DFT results

Formula; Space group; Case; Functional; Remark; Result
reaction cod* + O* → cyclo[CH2CH2CHCHCH2CHCHCH]* + OH* on Rh(111); -; cod: 1,5-cyclooctadiene; optB88-vdW//rev-vdW-DF2; not checked against measurements; reaction energy (each species adsorbed separately) -0.29 eV
aqueous conversion of [Pb(HO2)(H2O)4]⁺ (roughly square pyramidal, singlet, ligand bound by 1 O, protonated at O) to [Pb(HO2)(H2O)3]⁺ (seesaw, singlet, ligand bound by 1 O, protonated at O); -; "balanced by liquid water; ligand, in any protonation state: peroxide"; r2SCAN-D4/SMD//B3LYP-D4 with no outer waters; not checked against measurements; standard Gibbs energy change at 25 °C -6.6 kJ/mol
amorphous Al2O3 with 7.2 OH groups/nm²; -; "surface Al atom (bonded to 4 O, and to F of the adsorbate; 1.1 Å below the adsorbate-free surface's top heavy atom) beside reacted HF (split into F (on Al) and H (on O)), coverage 0.90 × 10¹⁴ cm⁻²"; r2SCAN ΔSCF on r2SCAN+rVV10 geometries; "its lab check passed, but had no case like this; one small patch, and a learned potential made the glass; the surface is metastable, as it has a lower form; other products may be lower"; "core-level Al 2p3/2 binding-energy shift (relative to the substrate's own line) 0.79 eV; initial-state part of the Al 2p3/2 shift (relative to the substrate's own line) 0.27 eV; final-state (screening) part of the Al 2p3/2 shift (relative to the substrate's own line) 0.52 eV"
the reaction CH2NH2* → CH2* + NH2* on Co(0001); -; -; RPBE//rev-vdW-DF2; -; activation barrier from the adsorbed reactant 0.99 eV
substitutional Cl on the Al site at the Σ3 (111)[1-10] symmetric tilt grain boundary of CsCl-type IrAl; -; solute concentration at the boundary of 1 atom/0.62 nm²; RPBE; "not checked against measurements; the fracture surfaces are metastable"; Rice-Wang change in the work of separation per solute atom (negative if embrittling) (solute left where the cleavage finds it) -3.03 eV
CHNH on the Al-terminated (110) surface of Al3Ta; -; -; r2SCAN+rVV10//rev-vdW-DF2; the same calculation in rev-vdW-DF2 missed its lab check; formation energy (against CH4(g), NH3(g) and H2(g)) 1.69 eV
one H2 molecule on free-standing monolayer 1H-MoS2 with two S vacancies, one in each face and as close as they can be; -; dissociated and chemisorbed; r2SCAN+rVV10; one such state, which may not be the lowest; net spin moment 0.00 μB
Sn_Ta substitutional defect in amorphous Ta36Si14N50; -; averaged over sites; DFT-r2SCAN; a learned potential made the glass; "Bader charge of Sn 1.16 e; Bader volume of Sn 14.8 Å³; magnetic moment of Sn 0.0 μB; distance from Sn to its nearest atom 2.15 Å"
In4AsP3; #215; Ta interstitial, chemically ordered alloy; DD-RSH-CAM; "a lower state may be missing; spin-orbit coupling matters here, and is left out; less sure for a partly filled d or f shell; a charge may not be stable; an unsure finite-size correction; this method missed its lab check"; "transition level above valence band (+5/+4) 0.22 eV; transition level below conduction band (+5/+4) 0.96 eV"
non-crystalline In–Ga–Zn oxide with [In]:[Ga]:[Zn] = 1:4:1; -; "Ga atom (bonded to 4 O; 3.87 Å from the defect) at an O vacancy holding one H (charge +1; as H on metal; the missing O was bonded to 1 In and 2 Ga; nearest metals Zn at 2.0 Å, In at 2.3 Å, Ga at 2.7 Å, Ga at 3.1 Å and Ga at 3.4 Å)"; HSE06 on r2SCAN geometries; "such values missed their lab check; a learned potential made the glass; includes a lasting rearrangement of the glass"; quadrupole coupling C_Q of ⁷¹Ga 18.2 MHz
freestanding HfO2 membrane with (100) faces and 6 cation layers, derived from the antipolar orthorhombic Pbca polymorph; -; indexed with a = 10.0 Å, b = 5.2 Å, c = 5.0 Å, 1 × (O → NH) per 26 Å² on each surface; r2SCAN on r2SCAN+rVV10 geometries; not checked against measurements; "surface energy (mean of both faces, relative to the crystal and free NH3 and H2O at 0 K) 2.80 J/m2; energy relative to the bulk monoclinic (P21/c) phase and free NH3 and H2O at 0 K 809.4 meV per cation; energy of the crystal that it was cut from relative to the bulk monoclinic (P21/c) phase 44.1 meV per cation; energy change from the bare film (per O replaced by NH, taking up NH3 and giving off H2O, negative if favorable) 1.125 eV"
gas-phase reaction O3 → O2 + O; -; -; a collision-limit estimate on CCSD(T)//PBE0-D3(BJ) with Lindemann falloff; "not checked against measurements; the program warned about an electronic state"; log10 of an upper bound on the rate constant in s⁻¹ (300 °C, in 100 Pa of N2) -0.3
amorphous Ga-Zn-O with Ga:Zn = 2:1; -; Ga atom (bonded to 5 O at 1.87 to 2.19 Å), no defects, quench #1; HSE06 on r2SCAN geometries; "such values missed their lab check; a learned potential made the glass"; quadrupole coupling C_Q of ⁷¹Ga 8.4 MHz
isolated slab with 6 metal-atom layers built from bulk ferroelectric Pca21 ZrO2 in the (010) orientation; -; polar c axis, 1×2 supercell, clean surfaces; r2SCAN+rVV10; not checked against measurements; "mean cation Bader charge in cation layer 1 (counted from the face with the higher vacuum level) 2.60 e; mean cation Bader charge in cation layer 2 (counted from the face with the higher vacuum level) 2.67 e; mean cation Bader charge in cation layer 3 (counted from the face with the higher vacuum level) 2.68 e; mean cation Bader charge in cation layer 4 (counted from the face with the higher vacuum level) 2.68 e; mean cation Bader charge in cation layer 5 (counted from the face with the higher vacuum level) 2.67 e; mean cation Bader charge in cation layer 6 (counted from the face with the higher vacuum level) 2.58 e"
clean (110) facet of Mo; -; "MoO2Cl2 adsorbed on a full inhibitor layer of trimethylamine (bound by NMe3 → C3H8N* + ½ H2; 3.3 per nm²), surface cell area 1.54 nm²"; rev-vdW-DF2//r2SCAN+rVV10; not checked against measurements; molecular adsorption energy (negative if bound) -4.26 eV
gaseous NI2; -; name: nitrogen diiodide; binary-encounter-Bethe (BEB) theory on Hartree-Fock orbitals with an ωB97M-V threshold; "not checked against measurements; its ionization threshold is unsure"; "total electron-impact ionization cross section at 10 eV 0.353 Å²; total electron-impact ionization cross section at 12 eV 1.57 Å²; total electron-impact ionization cross section at 15 eV 3.64 Å²; total electron-impact ionization cross section at 20 eV 6.58 Å²; total electron-impact ionization cross section at 30 eV 9.89 Å²; total electron-impact ionization cross section at 50 eV 11.9 Å²"
splitting of surface-bound BO into adsorbed boron and oxygen atoms on Al/Co-terminated CoAl(110); -; -; RPBE//rev-vdW-DF2; -; activation barrier from the adsorbed reactant 1.70 eV
MFM capacitor at 0 V (ferroelectric: tetragonal P4mm PbZr0.5Ti0.5O3 (001), both electrodes: Ag (001)); -; 17 cation planes thick, ending in PbO, ordered alloy, fcc Ag strained to fit the film, single domain; r2SCAN+rVV10; not checked against measurements; mean out-of-plane polar cation-anion offset in the bulk 0.42 Å
one Rh atom on free-standing monolayer 1H-MoS2 with two neighbouring empty S columns; -; -; RPBE on r2SCAN+rVV10 geometries; "not checked against measurements; leaving the opening costs more"; barrier to pass through the sheet from where it lands 1.88 eV
antipolar orthorhombic (Pbca) ZrO2 with V on 12.5% of the cation sites and compensating vacancies on 3.12% of the cation sites; -; stress-free, one quasi-random Zr27V4O64 cell; DFT-r2SCAN; not checked against measurements; calculated band gap (counting any defect levels) 2.03 eV
NH3 adsorbed on Ir(111), with a quarter layer of O in fcc hollows (2×2); -; coverage 0.98 per nm², intact; rev-vdW-DF2; -; shortest bond from adsorbate N to surface Ir 2.14 Å
B1-phase Al0.67Sc0.33N with Y occupying 12.5% of cation sites; -; zero external stress, random alloy modelled by one Al26Sc16Y6N48 SQS; DFT-PBEsol; the same calculation in r2SCAN+rVV10 missed its lab check; energy relative to the wurtzite phase 64.6 meV per formula unit
gas-phase dissociative ionization e⁻ + TiMe2 → TiMe + CH3⁺ + 2 e⁻; -; -; ωB97M-V//ωB97X-D3(BJ); not checked against measurements; thermochemical threshold energy at 0 K 12.45 eV
SiH-covered Si-terminated Mo3Si(110); -; supercell area of 1.35 nm²; rev-vdW-DF2; "not checked against measurements; at best metastable in rev-vdW-DF2"; mean formation energy per adsorbate (14.8 per nm², against SiH4(g) and H2(g)) -0.14 eV